r2SCAN+rVV10 run on wurtzite Al0.86B0.14N(0001) thin-film capacitor with its top and bottom Cu(111) electrodes shorted together, 8 cation layers, ordered alloy with the minority cation in zigzag chains, fcc Cu electrodes strained to the film's in-plane lattice, abrupt interfaces, single domain, at the interface P points away from (remark: not checked against measurements; the electrode is strained by up to 6.1%) finished: areal density of contacts between nitrogen in the film and copper in the electrode = 16.1 per nm², minimum distance between N in the film and Cu in the electrode = 1.97 Å, mean contact distance d(N_film–Cu_electrode) = 2.08 Å, areal density of contacts between aluminum in the film and copper in the electrode = 19.7 per nm², minimum distance between Al in the film and Cu in the electrode = 2.56 Å, mean contact distance d(Al_film–Cu_electrode) = 2.79 Å